Compound	Space group	Case	Theory	Remark	Result
Ba3SrRh2O9	P-3m1, no. 164	-	PET-OMat-S (machine-learned potential)	-	shear modulus (Hill average) 46.54 GPa; Young's modulus (Hill average) 117.7 GPa; elastic constant C11 143.7 GPa; elastic constant C12 61.46 GPa; elastic constant C13 49.80 GPa; elastic constant C33 141.7 GPa
PrVO3	Pm-3m, no. 221	-	PBEsol+DMFT	4f levels left out	calculated band gap 0.00 eV
NaCaLuF6	P3, no. 143	-	hybrid DFT (HSE06)	-	volume 12.1 Å³/atom
Ge2PbS3	P-3m1, no. 164	-	DFT-PBEsol	-	volume 21.1 Å³/atom
Ga3Al3As2Sb4	P3m1, no. 156	-	DFT (LDA)	-	volume 26.2 Å³/atom
Rb6GaBAs4	C2, no. 5	-	hybrid DFT (HSE06)	-	formation energy -0.42 eV/atom
TiCuGa2	Cmcm	on the lattice of ScCuGa2	DFT (r2SCAN)	-	mean distance to the nearest neighbour 2.564 Å; mean distance from the Ti site to its 17 nearest neighbours 3.099 Å
Co5Cu2Ag7	P4/mmm	-	DFT-PBEsol	-	formation energy 0.37 eV/atom